Ni_6 on OH-covered monoclinic HfO2(-111) (terminal OH: 2.3 nm⁻², bridging OH: 2.3 nm⁻²) (lowest-energy isomer identified, without surface reaction) was studied in rev-vdW-DF2 (remark: the same calculation in r2SCAN+rVV10 missed its lab check; the program warned about an electronic state), where its −E_form per atom of the adsorbed cluster, relative to isolated adatoms (positive = stable) equals 0.35 eV, its energy to remove one atom from the cluster as an isolated adatom equals 0.70 eV, its energy per atom above the bulk-metal reference equals 1.54 eV, its E_bind per atom, free-atom reference (positive = stable) equals 3.33 eV and its splitting energy into 4-atom + 2-atom adsorbed clusters equals 1.62 eV.
Mg_3 cluster on TiN(111) with O at 100% of the next-layer N sites (lowest-energy isomer identified, without surface reaction) was studied in RPBE (remark: the same calculation in r2SCAN+rVV10 missed its lab check; an idealized termination), where its −E_form per atom of the adsorbed cluster, relative to isolated adatoms (positive = stable) equals -0.21 eV, its energy to remove one atom from the cluster as an isolated adatom equals -0.18 eV, its energy per atom above the bulk-metal reference equals -0.50 eV and its E_bind per atom, free-atom reference (positive = stable) equals 1.83 eV.